DFT results

[HISS] intact Si–O bond near the amorphous Hf0.5Zr0.5O2/amorphous SiO2 interface, 1.5 Å into the amorphous SiO2 from interface 1, total charge 0, reaction: Si-O + H2 → Si-H + H-O (remark: one path at one site in one model; not checked against measurements): formation energy of the initial state from the neutral site and gas-phase H2 = 0.64 eV, relative energy of the transition state (zero: separated neutral site and H2 gas molecule) = 1.50 eV, final-state energy relative to the isolated neutral site and gas-phase H2 = 0.33 eV
[r2SCAN+rVV10] bare Pd(111), O atom (in C5MoO5; bonded to C; O-C 1.14 Å) of reacted Mo(CO)6 (split into C5MoO5 (on Pd) and CO (on Pd)), coverage 0.95 per nm² (remark: other products may be lower): height h above the top non-H atom of the adsorbate-free slab = 5.2 Å
[r2SCAN+rVV10//rev-vdW-DF2] θ-CuAl2(101), Al/Cu-terminated, covered by an atomic F adlayer, 1.41 nm² surface supercell (remark: not checked against measurements; the surface itself rearranges): average formation energy per adsorbate at a coverage of 6.4 nm⁻², relative to gas-phase F2 = -4.48 eV
[PBEsol on HSE06 geometries] β-Ga2O3 [C2/m], Be on Ga's site next to Ge on Ga's site, charge +1, spin 1/2, on the Ga site with 4 O at a mean 1.84 Å and the Ga site with 4 O at a mean 1.84 Å, about C1 symmetry, nucleus: Ge with 4 O at 1.76 to 1.78 Å, part of the defect, 3.35 Å from the atom with the most spin: germanium-73 quadrupole coupling constant (QCC) = -26.5 MHz, net unpaired spin inside the atomic Voronoi polyhedron = 0.000 electrons